We ran HSE06 on Al on Ti's site next to Mg on Ti's site in rutile TiO2 (P42/mnm) (charge 0, spin 1/2, about C1 symmetry, nucleus: Ti with 6 O at 1.79 to 2.23 Å, 2.23 Å from the atom with the most spin) (remark: a lower, rearranged state exists) and found that its d-projected spin magnetization within the atom's PAW sphere is -0.004 electrons.